DFT results

Within MACE-MPA-0 (machine-learned potential), PtCo2Ni2Si10 (R3m) is found to have an elastic constant C44 of 42.31 GPa, a Poisson's ratio (Hill average) of 0.372, a longitudinal speed of sound in a polycrystal of 6.428 km/s, a transverse speed of sound in a polycrystal of 2.898 km/s and an elastic Debye temperature of 405.9 K.

Within PET-OMat-S (machine-learned potential), Fe5PtPdNi3 (P4mm) is found to have an elastic constant C44 of 119.8 GPa, a Poisson's ratio (Hill average) of 0.230, a longitudinal speed of sound in a polycrystal of 5.045 km/s, a transverse speed of sound in a polycrystal of 2.988 km/s and an elastic Debye temperature of 427.9 K.

WVNb$_{2}$ (No. 123) was studied in hybrid DFT (HSE06), where its elastic constant C44 equals -10.20 GPa.

Within MACE-MPA-0 (machine-learned potential), ZnAuY$_{4}$ (No. 123) is found to have an elastic constant C44 of 31.35 GPa, a Poisson's ratio (Hill average) of 0.292, a longitudinal speed of sound in a polycrystal of 3.684 km/s, a transverse speed of sound in a polycrystal of 1.995 km/s and an elastic Debye temperature of 221.2 K.

Ru$_{4}$La$_{2}$GeSb$_{3}$ (No. 115) was studied in DFT (PBEsol), where its elastic constant C44 equals 37.95 GPa, its Poisson's ratio (Hill average) equals 0.384, its longitudinal speed of sound in a polycrystal equals 4.541 km/s, its transverse speed of sound in a polycrystal equals 1.971 km/s and its elastic Debye temperature equals 242.3 K.

Ag$_{5}$HfMg$_{4}$ (No. 123) was studied in PET-OMat-S (machine-learned potential), where its elastic constant C44 equals 49.05 GPa, its Poisson's ratio (Hill average) equals 0.324, its longitudinal speed of sound in a polycrystal equals 3.858 km/s, its transverse speed of sound in a polycrystal equals 1.968 km/s and its elastic Debye temperature equals 247.1 K.

Within PET-MAD-S 1.6 (machine-learned potential), Ga$_{4}$CdSb$_{4}$Se (No. 160) is found to have an elastic constant C44 of 22.94 GPa, a Poisson's ratio (Hill average) of 0.272, a longitudinal speed of sound in a polycrystal of 3.865 km/s, a transverse speed of sound in a polycrystal of 2.165 km/s and an elastic Debye temperature of 233.7 K.

Within EAM (force field), Fe3Co3Cu4 (P3m1) is found to have an elastic constant C44 of 34.28 GPa, a Poisson's ratio (Hill average) of 0.363, a longitudinal speed of sound in a polycrystal of 4.850 km/s, a transverse speed of sound in a polycrystal of 2.248 km/s and an elastic Debye temperature of 332.5 K.

Zn$_{4}$PdPt$_{5}$ (No. 123) was studied in MACE-MPA-0 (machine-learned potential), where its elastic constant C44 equals 78.59 GPa, its Poisson's ratio (Hill average) equals 0.337, its longitudinal speed of sound in a polycrystal equals 4.193 km/s, its transverse speed of sound in a polycrystal equals 2.081 km/s and its elastic Debye temperature equals 283.7 K.

AgTbLa$_{2}$ (No. 139) was studied in MACE-MPA-0 (machine-learned potential), where its elastic constant C44 equals 26.86 GPa, its Poisson's ratio (Hill average) equals 0.261, its longitudinal speed of sound in a polycrystal equals 2.990 km/s, its transverse speed of sound in a polycrystal equals 1.700 km/s and its elastic Debye temperature equals 179.4 K.

CoRu$_{3}$Sc$_{2}$ (No. 166) was studied in PET-OMat-S (machine-learned potential), where its elastic constant C44 equals 51.74 GPa, its Poisson's ratio (Hill average) equals 0.360, its longitudinal speed of sound in a polycrystal equals 5.581 km/s, its transverse speed of sound in a polycrystal equals 2.612 km/s and its elastic Debye temperature equals 350.0 K.

NiCo$_{2}$Fe$_{9}$ (No. 123) was studied in MEAM (force field), where its elastic constant C44 equals 130.3 GPa, its Poisson's ratio (Hill average) equals 0.331, its longitudinal speed of sound in a polycrystal equals 5.946 km/s, its transverse speed of sound in a polycrystal equals 2.988 km/s and its elastic Debye temperature equals 440.2 K.

Within PET-OMat-S (machine-learned potential), PbCdMg$_{3}$O$_{6}$ (No. 160) is found to have an elastic constant C44 of 26.42 GPa, a Poisson's ratio (Hill average) of 0.354, a longitudinal speed of sound in a polycrystal of 4.769 km/s, a transverse speed of sound in a polycrystal of 2.269 km/s and an elastic Debye temperature of 313.7 K.

In$_{3}$NP$_{2}$ (No. 156) was studied in DFT (PBEsol), where its elastic constant C44 equals 28.05 GPa, its Poisson's ratio (Hill average) equals 0.323, its Vickers hardness (empirical estimate) equals 4.686 GPa, its longitudinal speed of sound in a polycrystal equals 4.725 km/s, its transverse speed of sound in a polycrystal equals 2.417 km/s and its elastic Debye temperature equals 288.1 K.

Within PET-OMat-S (machine-learned potential), ScCuSeTe (No. 160) is found to have an elastic constant C44 of 3.91 GPa, a Poisson's ratio (Hill average) of 0.419, a longitudinal speed of sound in a polycrystal of 3.575 km/s, a transverse speed of sound in a polycrystal of 1.333 km/s and an elastic Debye temperature of 149.3 K.

Zn$_{3}$Pt$_{2}$Ce (No. 191) was studied in PET-OMat-S (machine-learned potential), where its elastic constant C44 equals 41.55 GPa, its highest zone-centre vibration of the computed cell equals 237.6 cm⁻¹, its Poisson's ratio (Hill average) equals 0.338, its longitudinal speed of sound in a polycrystal equals 3.735 km/s, its transverse speed of sound in a polycrystal equals 1.848 km/s and its elastic Debye temperature equals 235.6 K.